Simulation summary

Y on Ge's site in Ge4SeS3 (P-1) (an ordered alloy, on the 2i site with 3 S neighbours at a mean 2.44 Å) was studied in HSE06 (remark: a further charge may be stable; this method missed its lab check), where its max. stable charge state q equals 1 e and its lowest stable charge state equals 0.00 e.
Within r²SCAN with HSE06 band edges, an interstitial Na atom in cubic S3 Se1 Zn4 (#215) (ordered alloy) (remark: a lower state may be missing) is found to have a max. stable charge state q of 1 e and a lowest stable charge state of 0.00 e.
Li incorporated on the Cd sublattice in cubic Mg$_3$CdTe$_4$ (magnesium cadmium telluride) (#215) (ordered alloy) was studied in r²SCAN+rVV10 with HSE06 band edges (remark: a further charge may be stable; this method missed its lab check), where its max. stable charge state q equals 0.00 e and its lowest stable charge state equals -1 e.
Within HSE06, Li incorporated on the B sublattice in zinc blende boron monophosphide is found to have a max. stable charge state q of 1 e and a lowest stable charge state of -2 e.
Within HSE06, Sn incorporated on the P sublattice in cubic GaAl$_3$P$_4$ (gallium aluminum phosphide) (#215) (ordered alloy) (remark: a charge may not be stable; not checked against measurements) is found to have a max. stable charge state q of 2 e.
Ir incorporated on the Zn sublattice in cubic MgZn$_7$Se$_8$ (magnesium zinc selenide) (#216) (ordered alloy, Wyckoff position 4b, coordinated by 4 Se at an average distance of 2.47 Å) was studied in r²SCAN with HSE06 band edges, where its max. stable charge state q equals 2 e and its lowest stable charge state equals -1 e.
Ni incorporated on the Sn sublattice in inverse spinel dizinc stannate (#91) was studied in r²SCAN with HSE06 band edges (remark: a further charge may be stable; a lower state may be missing; the carriers may be the host's own; a charge may not be stable; this method missed its lab check), where its max. stable charge state q equals 2 e.
Within HSE06, Cd incorporated on the Al sublattice in monoclinic YAl$_3$N$_4$ (yttrium aluminum nitride) (#8) (atomically ordered alloy, substitution at the 2a Wyckoff site, 4 neighbouring N atoms, average site–N distance 1.96 Å) (remark: a further charge may be stable; not checked against measurements) is found to have a max. stable charge state q of 0.00 e and a lowest stable charge state of -1 e.
Within DD-RSH-CAM, Y incorporated on the Si sublattice in orthorhombic silicon carbodiimide nitride (Si$_2$CN$_4$) (#41) (remark: this method missed its lab check) is found to have a max. stable charge state q of 3 e and a lowest stable charge state of -1 e.
C incorporated on the Zn sublattice in zinc blende ZnS was studied in r²SCAN with HSE06 band edges, where its max. stable charge state q equals 2 e.
P on Al's site in Al8SbAs7 (F-43m) (an ordered alloy, on the 16e site with 3 As + 1 Sb neighbours at a mean 2.49 Å) was studied in r²SCAN with HSE06 band edges, where its max. stable charge state q equals 2 e and its lowest stable charge state equals 0.00 e.
Within DD-RSH-CAM, an interstitial Pd atom in monoclinic ScAl$_7$N$_8$ (scandium aluminum nitride) (#8) (ordered alloy) (remark: a lower state may be missing; a further charge may be stable; this method missed its lab check) is found to have a max. stable charge state q of 4 e.
Within HSE06, Cr incorporated on the Mg sublattice in orthorhombic MgZnO$_2$ (magnesium zinc oxide) (#26) (ordered alloy) (remark: a further charge may be stable; this method missed its lab check) is found to have a max. stable charge state q of 2 e and a lowest stable charge state of 0.00 e.
Ge on Zr's site in PbZrO3 (Pbam) was studied in HSE06 (remark: a charge may not be stable; the carriers may be the host's own; a further charge may be stable), where its max. stable charge state q equals 4 e.
Within r²SCAN+rVV10 with HSE06 band edges, Bi on S's site in 3R-MoS2 (R3m) (on the 3a site with 3 Mo neighbours at a mean 2.40 Å) (remark: this method missed its lab check) is found to have a max. stable charge state q of 0.00 e and a lowest stable charge state of -1 e.
An interstitial Pd atom in zinc blende ZnTe was studied in r²SCAN+rVV10 with HSE06 band edges (remark: a lower state may be missing; a further charge may be stable), where its max. stable charge state q equals 1 e and its lowest stable charge state equals 0.00 e.